{"compound": "WMoO6", "space_group": "P21/m", "system": "+1% biaxial strain in the (001) plane", "method": "DFT-PBE", "longest distance from Mo to its first shell of neighbours [Å]": 1.912, "strain normal to the (001) plane [%]": -0.862}
{"compound": "Cd2SiMoO7", "space_group": "Cm", "system": "-2% uniaxial strain along [010]", "method": "DFT-PBEsol", "longest distance from Mo to its first shell of neighbours [Å]": 1.830, "mean transverse strain [%]": 0.651}
{"compound": "MoW3S8", "space_group": "Imm2", "system": "+1.6% biaxial strain in the (001) plane", "method": "PBE+D3(BJ)", "longest distance from Mo to its first shell of neighbours [Å]": 2.412, "strain normal to the (001) plane [%]": -0.408}
{"compound": "MoFeB2", "space_group": "Pmc21", "system": "+1% biaxial strain in the (100) plane", "method": "DFT-PBEsol", "longest distance from Mo to its first shell of neighbours [Å]": 2.353, "strain normal to the (100) plane [%]": -0.737}
{"compound": "Mo3Ag", "space_group": "P2/m", "system": "+1.5% uniaxial strain along [100]", "method": "DFT (LDA)", "longest distance from Mo to its first shell of neighbours [Å]": 3.205, "mean transverse strain [%]": -0.630}
{"compound": "WMo3S4Te4", "space_group": "Pm", "system": "+3% biaxial strain in the (001) plane", "method": "rev-vdW-DF2", "longest distance from Mo to its first shell of neighbours [Å]": 2.751, "strain normal to the (001) plane [%]": -1.412}
{"compound": "TiMoCSn", "space_group": "Pmm2", "system": "at 3 GPa", "method": "DFT-PBEsol", "longest distance from Mo to its first shell of neighbours [Å]": 1.961, "change in volume [%]": -2.990}
{"compound": "WMoCSi", "space_group": "Pmm2", "system": "+0.5% biaxial strain in the (100) plane", "method": "DFT-PBE", "longest distance from Mo to its first shell of neighbours [Å]": 2.504, "strain normal to the (100) plane [%]": -0.461}
{"compound": "Mo4S3Te5", "space_group": "Cm", "system": "-2.25% uniaxial strain along [100]", "method": "r2SCAN+rVV10", "longest distance from Mo to its first shell of neighbours [Å]": 2.735, "mean transverse strain [%]": 0.191}
{"compound": "HfMoO5", "space_group": "Pmn21", "method": "DFT-PBE", "longest distance from Mo to its first shell of neighbours [Å]": 1.767}
{"compound": "Hf2TiMoSi4", "space_group": "Pmmm", "method": "DFT-r2SCAN", "longest distance from Mo to its first shell of neighbours [Å]": 2.936}
{"compound": "W2MoSi6", "space_group": "C222", "system": "+1.5% uniaxial strain along [100]", "method": "DFT-PBEsol", "longest distance from Mo to its first shell of neighbours [Å]": 2.666, "mean transverse strain [%]": -0.279}
{"compound": "WMoS2Se2", "space_group": "Pm", "system": "-0.5% biaxial strain in the (001) plane", "method": "PBE+D3(BJ)", "longest distance from Mo to its first shell of neighbours [Å]": 2.527, "strain normal to the (001) plane [%]": 0.191}
{"compound": "NbWMoS6", "space_group": "Cm", "system": "+3% biaxial strain in the (010) plane", "method": "r2SCAN+D3(BJ)", "longest distance from Mo to its first shell of neighbours [Å]": 2.431, "strain normal to the (010) plane [%]": -0.732}
{"compound": "Ta2Mo2S5Se3", "space_group": "Pm", "system": "+0.5% biaxial strain in the (001) plane", "method": "PBE+D3(BJ)", "longest distance from Mo to its first shell of neighbours [Å]": 2.555}
{"compound": "Mo4SSeTe6", "space_group": "Pm", "system": "+0.5% uniaxial strain along [010]", "method": "r2SCAN+D3(BJ)", "longest distance from Mo to its first shell of neighbours [Å]": 2.724, "mean transverse strain [%]": -0.099}
{"compound": "WMo3N4", "space_group": "Fmm2", "system": "-1.6% uniaxial strain along [010]", "method": "DFT-PBEsol", "longest distance from Mo to its first shell of neighbours [Å]": 2.193, "mean transverse strain [%]": 0.367}